DFT results

1. CrNb3V2 [Cmmm], (001) plane strained biaxially by +1.2%: DFT (PBEsol) (remark: without LO-TO splitting) highest zone-center phonon 263 cm⁻¹